Computed values

formula, symmetry, system, functional, result
rhombohedral ordered Hf0.4Zr0.6O2, R-3m, +3% biaxial strain parallel to (11-20), mBJ, mh* (harmonic average over directions) 0.797 m_e
hexagonal cobalt monoselenide (CoSe), P6_3/mmc, -1.2% uniaxial deformation along [0001], GGA-PBEsol, DOS within ~0.2 eV of EF 0.910 states/eV per atom; strain-induced change in total energy 1.205 meV atom⁻¹; axial stress under uniaxial loading (tensile positive) -2.360 GPa